Computed values

SiOCH model surface of methylated a-SiO2 (2.8 Si-CH3/nm², 1.4 OH/nm²), reaction aniline → NHPh* + H* (by N-H scission, opening one of the surface's Si-O bonds), 1.45 nm² periodic slab, gas held at 10 Pa | transition-state theory on rev-vdW-DF2//r2SCAN+rVV10 (remark: this method missed its lab check on sticking probabilities; one patch of a glass that a learned potential made; the product can fall back, so it assumes a further step that takes 1 s; the slab may have a lower form) | log10 of the site-normalised net rate (s⁻¹) at 150 °C, parallel reactions not considered: -10.6 | log10 of the site-normalised net rate (s⁻¹) at 250 °C, parallel reactions not considered: -11.2 | log10 of the site-normalised net rate (s⁻¹) at 350 °C, parallel reactions not considered: -11.6 | log10 of the site-normalised net rate (s⁻¹) at 450 °C, parallel reactions not considered: -11.8